r²SCAN+rVV10 predicts that wurtzite AlN with Mg on 16.7% of the cation sites and Ta on 8.33% of the cation sites ((0001) film at +1% biaxial strain, one quasi-random Al36Mg8Ta4N48 cell) (remark: this method missed its lab check) has a k_t² of 15.2 %.
PBEsol predicts that h-BN-like layered hexagonal AlN (layers held flat) (in-plane lattice fixed to that of wurtzite (0001) at +1% biaxial strain) (remark: not checked against measurements) has a ΔE relative to the wurtzite film of 321.0 meV per formula unit.